{"formula": "HCOOH(ads) → COOH(ads) + H(ads) on Ru(10-15) with 1.2 nm⁻² of preadsorbed 2,4-dimethylpentadienyl", "case": "1.69 nm² cell, dmpd: 2,4-dimethylpentadienyl", "xc": "rev-vdW-DF2", "remark": "this method missed its lab check on clean surfaces' barriers; the clean surface was searched harder than the layer; the clean surface's cell may differ in width; the clean surface's value is doubtful", "energy of the transition state less that on the clean surface, both relative to the gas [eV]": 0.26}
{"formula": "adsorbed H2O2 → adsorbed OOH + adsorbed H on Ir(111) bearing 2.5 Me-amd ligands per nm²", "case": "1.61 nm² cell, Me-amd: N,N'-dimethylacetamidinate", "xc": "r2SCAN+rVV10//rev-vdW-DF2", "remark": "the same calculation in rev-vdW-DF2 missed its lab check on clean surfaces' barriers; it binds differently on the clean surface; the clean surface's cell may differ in width", "energy of the transition state less that on the clean surface, both relative to the gas [eV]": -0.32}
{"formula": "the reaction Mo(PF3)6* → Mo(PF3)5* + PF3* on Mo(110) precovered with 6.8 O per nm²", "case": "1.75 nm² cell", "xc": "RPBE//rev-vdW-DF2", "remark": "the clean surface's cell may differ in width; the clean surface's value is doubtful", "energy of the transition state less that on the clean surface, both relative to the gas [eV]": -0.63}
{"formula": "dissociation of adsorbed RhCl(PF3)2 into adsorbed Rh(PF3)2 and Cl on CO-precovered Rh(211) (7.3 CO per nm²)", "case": "1.78 nm² cell", "xc": "optB88-vdW//rev-vdW-DF2", "remark": "the same calculation in rev-vdW-DF2 missed its lab check on clean surfaces' barriers; the clean surface's value is doubtful", "energy of the transition state less that on the clean surface, both relative to the gas [eV]": 1.01}